Calculated properties

Compound; Symmetry; System; Theory; Remark; Result
Ti₃W₃Al₂C₄; P3m1, trigonal; -; MVS; -; density of states within about 0.4 eV of the Fermi energy 0.424 states/eV per atom
MnNi2Ga3; P4/mmm; -; DFT (r2SCAN); -; formation enthalpy -0.3 eV atom⁻¹
ZrPdAl₅; P4/mmm, tetragonal; Pt substituting for Pd (Pt_Pd), 1 in every 4 substituted; vdW-DF3-opt1; -; density of states within about 0.4 eV of the Fermi energy 0.390 states/eV per atom
BaNiCu₂; R3m, rhombohedral; (112̄0) facet, 6.3 Å thick layer; hybrid DFT (HSE06); -; density of states within about 0.2 eV of the Fermi energy 0.427 states/eV per atom
TiV2N; P4/nmm; -; hybrid DFT (HSE06); -; computed VBM–CBM gap 0.0 eV
Cs2KI3; P-3m1; (11-20) surface, 7.9 Å film; hybrid DFT (HSE06); -; E_vac − E_CBM 1.5 eV
Ti₆ZnAs₂; P6̄2m, hexagonal; -; DFT-PBEsol; without LO-TO splitting; highest phonon wavenumber at q = 0 (without LO–TO splitting) 331 cm⁻¹
ordered In₀.₅Al₀.₅Se; R3m, rhombohedral; (112̄0) facet, 9.3 Å thick layer; DFT-PBEsol; -; E_vac − E_CBM 4.2 eV